- In₃Ga₂N₅ (Imm2): PET-MAD-S 1.6 (machine-learned potential) formation energy -0.3 eV/atom
- MgW₄AlC₂ (P6̄m2): r²SCAN formation energy 0.1 eV/atom